## LaSc₃Se₆ (P2₁/m, monoclinic)
r²SCAN results
elastic shear modulus: 32.4 GPa
elastic modulus: 83.7 GPa
Poisson's coefficient ν: 0.29
theoretical density: 5.11 g/cc
bulk modulus: 66.0 GPa
universal anisotropy factor AU: 0.43